First-principles data

Compound  Case  Functional  Remark  Result
InMe3 adsorbed on fluorinated monoclinic HfO2(-111), with 18.3 F per nm²  intact molecule, surface coverage 0.76 nm^-2  rev-vdW-DF2//r²SCAN+rVV10  not checked against measurements; partly dissociated, with a bond stretched by over 18%; the surface is metastable, as it has a lower form; at best metastable, as a reacted form is lower in r2SCAN+rVV10; a bond of the surface opens  adsorption energy, defined as E(adsorbate/surface) − E(surface) − E(free adsorbate) -0.69 eV
phenol adsorbed on Si(100)-(2×1), with one H on each dimer atom  intact molecule, surface coverage 0.85 nm^-2  HSE06-D3//r²SCAN+rVV10  not checked against measurements  adsorption energy, defined as E(adsorbate/surface) − E(surface) − E(free adsorbate) -0.45 eV
MoCp(CO)2(NO) adsorbed on Mo(110) precovered with 1.7 (Cp) per nm²  supercell area of 1.75 nm²  r²SCAN+rVV10//rev-vdW-DF2  the same calculation in rev-vdW-DF2 missed its lab check on clean surfaces; an adsorbed state may be short-lived; it may split as it lands  energy of adsorption (negative = exothermic) -6.96 eV
pyrrole adsorbed on amorphous SiO2 with 4.1 OH per nm²  coverage 0.69 per nm², intact  r²SCAN+rVV10  this method missed its lab check; one small patch, and a learned potential made the glass; the surface is metastable, as it has a lower form  adsorption energy, defined as E(adsorbate/surface) − E(surface) − E(free adsorbate) -0.77 eV
InI3 bound to hydroxylated α-Al2O3(0001), areal density of bridging OH 15.3/nm²  intact molecule, surface coverage 0.73 nm^-2  r²SCAN+rVV10  not checked against measurements; counts from the monomer, though the vapour can be largely dimers  adsorption energy, defined as E(adsorbate/surface) − E(surface) − E(free adsorbate) -2.47 eV
CF on the Ru(0001) surface covered by one monolayer of H occupying fcc threefold hollows  intact molecule, surface coverage 0.99 nm^-2  r²SCAN+rVV10  not checked against measurements; at best metastable, as a reacted form is lower in r2SCAN+rVV10; a bond of the surface opens  adsorption energy, defined as E(adsorbate/surface) − E(surface) − E(free adsorbate) -4.19 eV